Computed values

We ran HSE on a Si dangling bond (backed by three Si, a centre of the Pb family) near the interface of SiO2/Si(001) (model 3) (0.9 Å into the Si from interface 1, total charge 0, reaction: Si-H + H2O → Si-OH + H2) (remark: one path at one site in one model; the reactants have a lower arrangement; not checked against measurements) and found that its initial state (IS) energy with the noninteracting neutral passivated defect and H2O gas molecule as the reference is 0.28 eV.